Task: estimate the r2SCAN result for a neutral vacancy on the Cu sublattice in chalcopyrite CuAlS2 (I-42d, No. 122).
Answer: vacancy-induced Δμ_tot 0.00 μ_B

Q: What does the study of doping limits (r²SCAN+rVV10, against HSE06's band edges) give for hexagonal BN?
A: The n-type doping limit below the conduction band minimum is -0.20 eV and the Fermi-level limit for hole doping, measured upward from the top of the valence band is -0.69 eV.

Task: estimate the r²SCAN+D4 result for β-As2Te3 (R-3m).
Answer: shear modulus of elasticity 21 GPa and tensile modulus 51 GPa

Q: What does r²SCAN+rVV10 give for Zr2PSe2 (R-3m, No. 166)?
A: The bulk elastic modulus is 50 GPa.

Task: estimate the PBEsol result for the (110) antiperovskite MgNi3C surface (spin polarization neglected).
Answer: vacuum work function 4.6 eV

Q: What does r2SCAN give for BiMg2O4 (Fd-3m, No. 227)?
A: The formation energy of the most stable exchange antisite pair is 1.54 eV.

Q: What does HSE06+D3 give for ThHOCl (R-3m, No. 166)?
A: The computed minimum direct band gap is 5.50 eV, the computed band gap with SOC is 5.23 eV, the theoretical density is 7.33 g/cm3 and the formation energy with respect to competing phases is -32 meV atom⁻¹.

Task: estimate the r2SCAN result for Ba3SnO4 (Pnma, No. 62).
Answer: computed VBM–CBM gap 3.0 eV

Task: estimate the r²SCAN+rVV10 result for the (10-10) surface of Rb2PtC2 (P-3m1).
Answer: VBM depth below vacuum 1.6 eV

Q: What does the study of a defect in HSE06 (with r²SCAN+rVV10's lattice and size correction) give for vanadium replacing In in In2GeSe4 (C2/m, No. 12)?
A: The E_A − E_VBM of the defect (HSE06) is 0.06 eV and the deepest defect transition level measured from the nearer of the VBM and CBM (HSE06) is 0.06 eV.

Task: estimate the r²SCAN+rVV10 result for the (110) surface of ThOs2SiC (Cmcm).
Answer: vacuum work function 3.0 eV

Task: estimate the r2SCAN result for Hf2Mn3Ge (P63/mmc).
Answer: net spin moment 0.0 μ_B/atom

Q: What does band alignment in G0W0 (on r²SCAN's bands) give for the (100) La3GaO6 surface (Cmc21, No. 36)?
A: The E_vac − E_VBM at the G0W0 level is 3.84 eV and the electron affinity from one-shot GW is -2.31 eV.

Task: estimate the r²SCAN+U result for LaCrTeO6 (P-31c).
Answer: bulk elastic modulus 147 GPa

Q: What does r²SCAN+rVV10 give for the (001) GeIr2O6 surface (C2/m, No. 12)?
A: The γ_surf is 1.0 J m-2.

Q: What does r²SCAN+rVV10 give for CuHg2BSe4 (I-4, No. 82)?
A: The volume per atom is 22 Å³ per atom.